| Compound | Symmetry | Case | Method | Remark | Result |
|---|---|---|---|---|---|
| SnSiO4 | P-42_1m | (100) face, 8.9 Å thick film | PBE | - | electron affinity 5.97 eV |
| half-Heusler ScAuSn | - | Ag dopant on an Au site (Ag_Au), site fraction 1/16 | r²SCAN+D3(BJ)-ATM | - | calculated HOMO-LUMO gap 0.187 eV |
| Ni3Sn | P63/mmc | (0001) surface, 8.4 Å film | r2SCAN | - | work function Φ 4.81 eV |
| gold chromium gallium oxide AuCr2GaO4 | C2/m | Rh dopant on a Cr site (Rh_Cr), 12.5% Rh-doped, at a (001) biaxial strain of -1% (ordered structure's axes) | r2SCAN | not the ground state | DOS near E_F (about ±0.4 eV) 0.122 states/eV per atom; near-E_F spin polarization 16.74 %; total magnetic moment per cell 20.5 μ_B; max. atomic spin moment m_s 2.361 μ_B |